DFT results

- zinc blende Ge0.5Si0.5, zirconium-for-germanium substitution: hybrid DFT (HSE06) nearest-neighbor Zr-Si distance (charge state 0) 2.52 angstrom, displacement of Zr from the lattice site in charge state 0 0.96 angstrom